Calculated properties

With r²SCAN, we obtain for the (1 1 0) facet of MnPdAl2 [P4/mmm] (8.0 Å film) a work function of 4.8 eV.
Calculations on the (1 1 0) facet of Fe4PdNi5 [Pmmm] (6.1 Å film) with r²SCAN yield a work function of 4.9 eV.
With r²SCAN, we obtain for a (001) thin film of Au2Ga5 (about 10 Å thick (on the ordered crystal's own axes)) a work function of 4.3 eV.
With GGA-PBEsol, we obtain for the (1 0 0) facet of HfPtPd2 [I4/mmm] (9.9 Å film) a work function of 4.4 eV.
With GGA-PBEsol, we obtain for the (101) surface of Ti4VGe3 [I4/mcm] (6.6 Å film) a work function of 3.9 eV.
Calculations on the (101) surface of Co3Si [I4/mcm] (8.0 Å film) with r²SCAN (remark: doubtful) yield a work function of 4.8 eV.
Calculations on the (100) surface of NiIn3 [P42/mnm] (6.8 Å film) with r²SCAN yield a work function of 4.1 eV.
With MS-PBEl, we obtain for the (1 1 0) facet of MgPtAgGa [F-43m] (11.1 Å film) a work function of 4.4 eV.
Calculations on the (10-10) surface of ScAu5 [P-62m] (13.0 Å film) with HSE yield a work function of 4.6 eV.
With r²SCAN, we obtain for the (0 0 1) facet of Ag8Cu [C2/m] (10.7 Å film) a work function of 4.2 eV.
Calculations on the (10-10) facet of Y3AgAl3Ge2 [P-62m] (18.1 Å film) with GGA-PBEsol yield a work function of 2.9 eV.
With SG4, we obtain for the (10-10) facet of Ti6GeSi2 [P-62m] (11.9 Å film) a work function of 3.9 eV.
With TM, we obtain for the (0 0 1) facet of BaPdIn [P213] (10.7 Å film) a work function of 3.2 eV.
Calculations on the (1 1 0) facet of TaCuZn2 [P4mm] (5.9 Å film) with mBEEF yield a work function of 4.4 eV.
With GGA-PBEsol, we obtain for a neutral Br vacancy in a sheet of AgBrCl (36-atom cell) a work function of 6.4 eV.
Calculations on the (1 0 0) facet of TiWO3 [C2/m] (20.8 Å film) with HSE yield a work function of 3.8 eV.
Calculations on the (0 0 1) facet of Pt3Sn4 [C2/m] (16.2 Å film) with r²SCAN yield a work function of 4.5 eV.
Calculations on an isolated sheet of WSnS4 [C2/m] (1 layer) with r²SCAN+rVV10 yield a work function of 6.1 eV.
Calculations on the (1 0 0) facet of YCoSi [P4/nmm] (3.9 Å film) with GGA-PBEsol yield a work function of 3.3 eV.
With HSE, we obtain for the (0 1 0) facet of Ag3Al5 [Cm] (5.8 Å film) a work function of 4.2 eV.
With HSE, we obtain for the (0 1 0) facet of TiTaNi2Si2 [Amm2] (5.9 Å film) a work function of 4.4 eV.
Calculations on the (11-20) facet of Ru2CoNi [R-3m] (7.8 Å film) with GGA-PBEsol yield a work function of 4.6 eV.
With HSEsol, we obtain for the (10-11) facet of Sr4In2Ga [R-3m] (14.3 Å film) a work function of 2.9 eV.
Calculations on the (1 1 0) facet of YSc2Pd3 [P4/mmm] (9.4 Å film) with r²SCAN+D3(BJ) yield a work function of 3.4 eV.